First-principles data

| formula | space group | theory | formation energy [eV/atom] |
|---|---|---|---|
| CuLi3S2 | Ibam, #72 | rev-vdW-DF2 | -1.11 |
| BiAgCs2Cl6 double perovskite | - | r2SCAN+rVV10 | -1.65 |